Calculated properties

| crystal | system | method | remark | result |
|---|---|---|---|---|
| attack of aqueous HF2⁻ on SiGe beneath its native oxide (modeled by the Ge(OSiH3)3-SiH3 cluster) with rupture of the Ge–Si bond | associative attack at 1 molar etchant, with 3 more water molecules included explicitly | LC-ωPBE-D3(BJ)/SMD//B3LYP-D4 | this method missed its lab check; B3LYP-D4 and ωB97M-V disagree, so the saddle may be misplaced; ωB97M-V's barriers for Ge and SiGe are far above those from measured etch rates | Gibbs energy of activation at 25 °C taken as the largest increase from the reactants or any preceding minimum 185.2 kJ/mol; log10 of the pseudo-first-order Eyring rate constant per bond in s⁻¹ at 25 °C and 1 mol/L etchant -19.7 |
| Si–N bond cleavage by F⁻ in the silicon nitride cluster model Si(NHSiH3)2F-NHSiH3 in aqueous solution | 1 M etchant, 3 more waters treated explicitly, associative channel, distinct from the lowest-lying path found | PBE0-D3(BJ)/SMD//B3LYP-D4 | this method missed its lab check; ωB97M-V's Si-N barriers are far below those from measured etch rates | Gibbs energy of activation at 25 °C taken as the largest increase from the reactants or any preceding minimum 85.8 kJ/mol |
| Si–N bond cleavage by aqueous HF2⁻ in the silicon nitride cluster model Si(NH2)2F-NHSiH3 | associative attack at 1 molar etchant, with 3 more water molecules included explicitly | ωB97M-V/SMD//B3LYP-D4 | this method missed its lab check; probably overstates the barrier, as another protonated group would leave first; another path, with a much lower barrier, may be taken instead; ωB97M-V's Si-N barriers are far below those from measured etch rates | Gibbs energy of activation at 25 °C taken as the largest increase from the reactants or any preceding minimum 52.6 kJ/mol; log10 of the pseudo-first-order Eyring rate constant per bond in s⁻¹ at 25 °C and 1 mol/L etchant 3.6 |
| Si(SiH3)2(OH)-SiH3 + CH3CO3H reaction (aqueous Si-Si oxidation, cluster model of Si) | extra explicit H2O: 3, etchant: 1 mol/L, reaction type: multistep oxidation | PBE0-D3(BJ)/SMD//B3LYP-D4 | this method missed its lab check | Gibbs energy of activation at 25 °C taken as the largest increase from the reactants or any preceding minimum 85.9 kJ/mol; log10 of the pseudo-first-order Eyring rate constant per bond in s⁻¹ at 25 °C and 1 mol/L etchant -2.2 |
| the aqueous cleavage of the Si-Si bond of Si(OH)3-SiH3 (a cluster model of silicon) by NH3 | 3 further explicit waters, etchant at 1 mol/L, associative path | DLPNO-CCSD(T)/CBS//B3LYP-D4 plus ωB97M-V/SMD solvation | this method missed its lab check | Gibbs energy of activation at 25 °C taken as the largest increase from the reactants or any preceding minimum 107.5 kJ/mol; log10 of the pseudo-first-order Eyring rate constant per bond in s⁻¹ at 25 °C and 1 mol/L etchant -6.0 |
| H3PO4 attack on an Y(OH)2(H2O)-OY(OH)2(H2O) cluster representing Y2O3 with Y–O bond rupture in aqueous medium | 3 additional explicit waters, etchant concentration 1 mol/L, via initial coordination of the entering group to the metal | LC-ωPBE-D3(BJ)/SMD//B3LYP-D4 | this method missed its lab check; the metal has fewer neighbors than in many solids, so may react far more easily than its film; the metal may hold too few waters; ωB97M-V's barriers on metals are below measured ones; forms with a further bridge, which can be much lower, were left out | Gibbs energy of activation at 25 °C taken as the largest increase from the reactants or any preceding minimum 47.6 kJ/mol; log10 of the pseudo-first-order Eyring rate constant per bond in s⁻¹ at 25 °C and 1 mol/L etchant 4.5 |
| aqueous cleavage of the Si-O bond of Si(OH)3-OSiH3 (a cluster model of SiO2) by water (helped by acetic acid) | associative attack at 1 molar etchant, with 3 more water molecules included explicitly | PBE0-D3(BJ)/SMD//B3LYP-D4 | this method missed its lab check | Gibbs energy of activation at 25 °C taken as the largest increase from the reactants or any preceding minimum 76.8 kJ/mol; log10 of the pseudo-first-order Eyring rate constant per bond in s⁻¹ at 25 °C and 1 mol/L etchant -0.7 |
| HF attack on a Si(CH3)2(NH2)-NHSiH3 cluster representing SiCN with Si–N bond rupture in aqueous medium | associative attack at 1 molar etchant, with 3 more water molecules included explicitly | ωB97M-V/SMD//B3LYP-D4 | this method missed its lab check; probably overstates the barrier, as another protonated group would leave first; ωB97M-V's Si-N barriers are far below those from measured etch rates | Gibbs energy of activation at 25 °C taken as the largest increase from the reactants or any preceding minimum 58.9 kJ/mol; log10 of the pseudo-first-order Eyring rate constant per bond in s⁻¹ at 25 °C and 1 mol/L etchant 2.5; log k2 (Eyring, per bond, k2 in M⁻¹ s⁻¹, 25 °C, infinite dilution) 7.4 |